| Formula | Symmetry | Theory | Result |
|---|---|---|---|
| Ni3Ti2Te3O16 | Cm | r2SCAN+U | average QTAIM atomic volume of Ni 9.1 Å³; average QTAIM atomic volume of Ti 7.6 Å³; average QTAIM atomic volume of Te 8.9 Å³; average QTAIM atomic volume of O 13.8 Å³ |
| CoTiGe | Pnma, no. 62 | r2SCAN | volume 13.7 Å3/atom |
| FeY3C3 | Cmcm, no. 63 | r2SCAN | magnetization M 0.00 μB/atom |
| Pt2Sr2Sb | Immm, no. 71 | r2SCAN+rVV10 | ⟨q_Bader⟩(Sr) 1.38 e; ⟨q_Bader⟩(Pt) -1.15 e; ⟨q_Bader⟩(Sb) -0.44 e |
| Sn7Cu2Ca6 | C2/m, no. 12 | r2SCAN | real permittivity ε′ at 633 nm 6.0; absorptive part ε2 of the complex permittivity for 633 nm light 16 |
| Cr2Na3SbS6 | C2/m, no. 12 | r2SCAN shifted to the HSE06 gap | long-wavelength refractive index 2.76; ε_inf 7.63; 589 nm refractive index 2.75; Δn (long-wavelength limit) 0.358; birefringence at a wavelength of 589 nm 0.316; energy at which direct absorption first reaches 1 per micrometre 1.44 eV |
| NpO6S | P2_1/c, no. 14 | r2SCAN | electron DOS mass mde 20 m0; effective DOS Nc (T = 300 K) 2.3e+21 per cm³; energy separation to the next conduction band of the same spin 0.00 eV; spin splitting between the conduction band edges 0.43 eV; valence band DOS mass 23 m0; Nv at 300 K 2.8e+21 per cm³ |
| Cu3Au4Al2 | C2/m | r2SCAN | real permittivity ε′ at 633 nm -11; absorptive part ε2 of the complex permittivity for 633 nm light 8.5 |
| Ti3TaNb | C2/m | r2SCAN | ⟨q_Bader⟩(Ti) 0.59 e; ⟨q_Bader⟩(Ta) -0.86 e; ⟨q_Bader⟩(Nb) -0.90 e |
| Ta8Sr20O39 | P1, no. 1 | r2SCAN | ⟨q_Bader⟩(Sr) 1.60 e; ⟨q_Bader⟩(Ta) 2.83 e; ⟨q_Bader⟩(O) -1.40 e |
| ErBiW2O9 | Pnma | r2SCAN | erbium 5d occupation number per atom 1.1; centre of gravity of the occupied Er 5d states with respect to the top of the valence band -3.52 eV; bismuth 6s occupation number per atom 1.8; centre of gravity of the occupied Bi 6s states with respect to the top of the valence band -7.91 eV; bismuth 6p occupation number per atom 1.3; centre of gravity of the occupied Bi 6p states with respect to the top of the valence band -3.12 eV |
| TaAgCa2O6 | P2_1/m, no. 11 | r2SCAN | electron DOS mass mde 1.9 m0; effective DOS Nc (T = 300 K) 6.5e+19 per cm³; energy separation between the two lowest conduction bands 1.02 eV; valence-band hole effective mass 1.6 m0; valence band DOS mass 3.9 m0; Nv at 300 K 1.9e+20 per cm³ |